GAM predicts that the As(Al)^× defect (next to 3 As and 1 Sb) in Al6 As5 Sb1 (space group No. 21) (relative to the pure elements, supercell of 24 atoms) (remark: doubtful: it includes the strain energy of another functional's geometry) has a formation enthalpy of 0.9 eV. r²SCAN+SOC predicts that Al2 Hf1 Sc4 (space group No. 166) has a ΔH_f of -0.3 eV per atom. rev-vdW-DF2 predicts that a two-dimensional crystal of Hf2 S1 Te3 (space group No. 12) (3-layer stack) has a vacuum work function of 5.0 eV. r²SCAN predicts that a (010) slab of La2 O1 S2 (thickness ≈ 8 Å, indices referred to the ordered cell, Se substituted for the outermost S) has a VBM depth below vacuum of 4.9 eV.